Relaxed structures from a DFT study of the gas-phase protolysis InCl3 + (CH3)3CNH2 → In((CH3)3CNH)Cl2 + HCl

They can include metastable forms and fragments. Learned potentials proposed many of the starting structures.

The reactants' complex (4 C, 3 Cl, 11 H, 1 In and 1 N atoms, singlet), relaxed in ωB97X-D3(BJ):
20
pbc="F F F"
In 1.316 -0.405 -2.285
Cl 0.36 0.759 -4.062
Cl 3.47 0.208 -1.643
Cl 0.817 -2.668 -2.167
C 0.772 -0.755 1.154
H 1.669 -0.161 1.393
H 1.065 -1.573 0.479
H 0.402 -1.206 2.087
C -0.318 0.119 0.532
C -0.765 1.211 1.509
H -1.517 1.871 1.049
H -1.214 0.76 2.407
H 0.09 1.827 1.833
C -1.511 -0.718 0.072
H -2.28 -0.085 -0.401
H -1.973 -1.218 0.936
H -1.203 -1.494 -0.645
N 0.269 0.774 -0.684
H 0.994 1.431 -0.398
H -0.442 1.323 -1.165
